Compound  Space group  System  Theory  Result
Ti₃AlC₄  #221  -  DFT-r2SCAN  r²SCAN adhesion energy per unit area on ruthenium (0001) 4.22 J m-2; r2SCAN wetting ratio with Ru(0001) 0.749
HfNbAg  P4/nmm  -  DFT-r2SCAN  r²SCAN adhesion energy per unit area on ruthenium (0001) 2.66 J m-2; interfacial energy with Ru(0001) (r2SCAN) 1.61 J m-2; r2SCAN wetting ratio with Ru(0001) 0.472
ZrSi₂O₆  #15  -  DFT-r2SCAN  r²SCAN adhesion energy per unit area on ruthenium (0001) 0.05 J m-2; interfacial energy with Ru(0001) (r2SCAN) 3.80 J m-2; r2SCAN wetting ratio with Ru(0001) 0.01
Zr2Zn2Al  Cmmm  -  DFT-r2SCAN  r²SCAN adhesion energy per unit area on ruthenium (0001) 3.83 J m-2
ZrCoZn  Imma  partner: Ru(0001)  DFT-r2SCAN  r²SCAN adhesion energy per unit area on ruthenium (0001) 4.18 J m-2
MgZrO₃  #148  partner: Ru(0001)  DFT-r2SCAN  r²SCAN adhesion energy per unit area on ruthenium (0001) 0.42 J m-2; r2SCAN wetting ratio with Ru(0001) 0.08; interfacial energy with Ru(0001) (r2SCAN) 3.45 J m-2
ordered TiGe₀.₂₅Si₁.₇₅  #24  partner: Ru(0001), face: (1 0 1)  DFT-r2SCAN  r²SCAN adhesion energy per unit area on ruthenium (0001) 3.74 J m-2; r2SCAN wetting ratio with Ru(0001) 0.664
SrAl3Si  I4mm  -  DFT-r2SCAN  r²SCAN adhesion energy per unit area on ruthenium (0001) 3.02 J m-2